baddeleyite-type hafnium oxide, native hafnium interstitial, overall spin moment 1 μB when the defect charge is +1, 0 μB when it is 0, metastable arrangement when it is 0
functional: HISS
remark: this method missed its lab check
transition level ε(0/+) measured from the VBM: 5.69 eV
transition level ε(0/+) measured down from the CBM: 0.88 eV

porous organosilica glass (SiCOH) with Me/Si = 2/3 (simulation cell: Si₂₇C₁₈O₄₅H₅₄), one Ne atom, at the migration bottleneck of one glass model, centred 2.93 Å from the nearest atom before gas insertion, tightest contact 2.93 Å from guest Ne to host H
functional: transition-state theory on r²SCAN+rVV10
remark: not checked against measurements; the glass is a bond-switching model; may be far too high, as there is hardly a barrier; what the saddle joins is unconfirmed; a lower path may be missing; uncertain by an order of magnitude or more; a real film may be far more permeable
decadic logarithm of the gas permeability coefficient in mol·m⁻¹·s⁻¹·Pa⁻¹ for that cell at infinite dilution and 25 °C: -11.6
decadic logarithm of the gas permeability coefficient in mol·m⁻¹·s⁻¹·Pa⁻¹ for that cell at infinite dilution and 200 °C: -11.8
decadic logarithm of the gas permeability coefficient in mol·m⁻¹·s⁻¹·Pa⁻¹ for that cell at infinite dilution and 400 °C: -11.9

gas-phase reaction Fe(iPr-amd)3 + H2O → Fe(OH)(iPr-amd)2 + HiPr-amd, iPr-amd: N,N'-diisopropylacetamidinato
functional: transition-state theory on r²SCAN-D4//PBE0-D3(BJ)
remark: not checked against measurements; a ground state's spin is unsure; the barrier from the reactants' complex may be much higher
lg(k′/s⁻¹) at 200 °C and 100 Pa coreactant partial pressure, pseudo-first-order: -0.2
lg(k′/s⁻¹) at 300 °C and 100 Pa coreactant partial pressure, pseudo-first-order: 0.0
lg(k′/s⁻¹) at 400 °C and 100 Pa coreactant partial pressure, pseudo-first-order: 0.2

an isolated pair of neutral Ni and Au atoms, lowest electronic state found, classical scattering by the repulsive part of the potential, by centre-of-mass energy
functional: scalar-relativistic CCSD(T)
remark: not checked against measurements
cross section for momentum transfer at an energy of 100 eV: 4.45 Å²